- trigonal Ge₂SbBiS₅ [P3m1, #156], ultrathin sheet, 2-layer-thick film: rev-vdW-DF2 (remark: doubtful) ionization potential (IP) 5.81 eV
- orthorhombic VPtNi(110) slab [Pmmm, #47], 6.4 Å slab: DFT (PBEsol) work function 5.12 eV
- rhombohedral ZnAl₃C₃(112̄0) slab [R3m, #160], 5.1 Å slab: DFT-LDA work function 4.29 eV
- tetragonal InAlSb₂(110) slab [I4̄2d, #122], 6.7 Å slab: revPBE+D3(BJ) (remark: doubtful: it includes the strain energy of another functional's geometry) surface energy 0.78 J/m2
- orthorhombic BaMg₂PbSb [Pmm2, #25]: PW91 (remark: doubtful: it includes the strain energy of another functional's geometry) energy relative to the composition-weighted average of BaMg₂Pb₂ and BaMg₂Sb₂ in their P4/nmm forms -11.57 meV atom⁻¹
- 2H-lead diiodide [P3̄m1, #164], gallium incorporated on the lead sublattice (Ga_Pb), (0001)-oriented, in-plane biaxial strain of -0.75%, 1 of 9 sites doped: MACE-MPA-0+D3(BJ) (machine-learned potential) substitutional energy 1.01 eV
- monoclinic SnSi₄C₅ [Cm, #8], neutral missing silicon atom (V_Si) (site 3 of 4), 30-atom supercell, referenced to the pure elements: DFT (PBEsol) ΔE_f 7.91 eV
- orthorhombic calcium iodide (CaI₂) [Pnnm, #58], (001) surface plane, 13.7 Å slab: r2SCAN meta-GGA ionization potential (IP) 6.39 eV
- monoclinic GeSi₂N₄ [Pm, #6]: DFT (PBEsol) length of lattice vector a 7.742 Å, b 2.967 Å, c 7.771 Å
- wurtzite ZnSe [P63mc], (11-20) surface, 4.0 Å film: DFT (PBE) surface energy 0.22 J/m2 [lab value: ZnSe (F-43m): surface energy 0.6 J/m² ((110) face, fracture energy, fracture experiments)]
- cubic Mg₄SnPbO₈ [F4̄3m, #216]: DFT (PBE) G_Hill 59.13 GPa, Young's modulus E in the Hill approximation 154.5 GPa, highest phonon frequency at q = 0 for the cell used in the calculation 648.3 cm^-1, energy relative to the composition-weighted average of Mg₂PbO₄ and Mg₂SnO₄ in their Fd3̄m forms 3.888 meV atom⁻¹, ν_H 0.306, longitudinal wave speed c_L in a polycrystal 6.229 km s⁻¹
- beta-zirconium nitride chloride, ultrathin sheet, 1 ML: SevenNet-0+D3(BJ) (machine-learned potential) cleavage energy 0.28 J/m2
- alpha-HgI2 [P42/nmc], sheet, 5 layers: r2SCAN+D4 computed direct gap E_g,dir 1.604 eV [lab value: bulk HgI2 (tetragonal, P42/nmc): band gap 2.13 eV (300 K, direct)]
- gallium antimonide-I(110) slab, 6.5 Å slab: DFT (PBEsol) average nearest-neighbor distance 2.645 Å, extent of the slab's atomic coordinates along the surface normal 4.849 Å, separation of the closest pair of atoms 2.638 Å
- orthorhombic W₅Mo(010) slab [Cmmm, #65], 6.8 Å slab: SevenNet-0 (machine-learned potential) surface energy 3.90 J/m2
- wurtzite cadmium(II) oxide(112̄0) slab, 5.5 Å slab: DFT (PBEsol) ionization potential (IP) 5.82 eV